| formula | system | method | remark | result |
|---|---|---|---|---|
| a free-standing (010) film of 6 cation layers cut from monoclinic (P21/c) ZrO2 | with 1 H2O taken up on each face per 27 Å² cell | r²SCAN+rVV10 | not checked against measurements; sensitive to the arrangement of H | spacing between cation layers 1 and 2 (counted from the face with the higher vacuum level) 2.613 Å; spacing between cation layers 2 and 3 (counted from the face with the higher vacuum level) 2.625 Å; spacing between cation layers 3 and 4 (counted from the face with the higher vacuum level) 2.612 Å; spacing between cation layers 4 and 5 (counted from the face with the higher vacuum level) 2.623 Å; spacing between cation layers 5 and 6 (counted from the face with the higher vacuum level) 2.617 Å |
| isolated slab with 4 metal-atom layers built from bulk ferroelectric Pca21 HfO₂ in the (011) orientation | 1×2 slab, polar c axis, 1 extra O²⁻ on the as-cut positive face and as many missing from the as-cut negative face per 74 Å² cell | r²SCAN+rVV10 | not checked against measurements; the film left that phase as it relaxed, and what it became depends on the search | spacing between cation layers 1 and 2 (counted from the polarization's positive face) 1.013 Å; spacing between cation layers 2 and 3 (counted from the polarization's positive face) 2.473 Å; spacing between cation layers 3 and 4 (counted from the polarization's positive face) 1.324 Å |
| free-standing Hf₀.₅Zr₀.₅O₂ slab (parent phase: tetragonal P42/nmc, orientation: (110), cation layers: 4) | hafnium and zirconium occupying alternate planes, nothing adsorbed, symmetry not allowed to lower, indexed using cell edges of 3.6, 3.6 and 5.2 Å | r²SCAN+rVV10 | not checked against measurements; keeps its phase only while its symmetry is held | spacing between cation layers 1 and 2 (counted from the surface, mean of both faces) 2.608 Å; spacing between cation layers 2 and 3 (counted from the surface, mean of both faces) 2.567 Å |